## Cl-Si(100)(2×1) with one Si-Cl bond on each dimer atom, recoil ejection of SiCl from the surface, kick 25° from the outward normal at a random open azimuth to the group SiCl as a whole, which has 3 Si-Si bonds to the surface and whose Si lies 1.94 Å below the highest atom, 1.18 nm² cell at 0 K, one trajectory after a recoil of 9.442 eV
r²SCAN molecular dynamics results
SiCl displacement along the outward normal at t = 11.48 fs: 0.54 Å
SiCl displacement along the outward normal at t = 24.11 fs: 1.06 Å
SiCl displacement along the outward normal at t = 39.02 fs: 1.54 Å
SiCl displacement along the outward normal at t = 58.67 fs: 2.03 Å
SiCl displacement along the outward normal at t = 83.4 fs: 2.54 Å
SiCl displacement along the outward normal at t = 111.89 fs: 3.03 Å